[r2SCAN] Ta₃NbW₄ [P4/mmm]: ρ_ph(300 K) in the ab plane = 6.765 μΩ·cm, phonon-limited resistivity along the c axis at 300 K = 8.289 μΩ·cm, EPC constant λ = 0.462, electron MFP at 300 K = 10.79 nm
[r2SCAN] Ti₄Ag [I4/mmm] (remark: doubtful): ρ_ph(300 K) in the ab plane = 160.8 μΩ·cm, phonon-limited resistivity along the c axis at 300 K = 148.5 μΩ·cm, EPC constant λ = 2.886, electron MFP at 300 K = 1.403 nm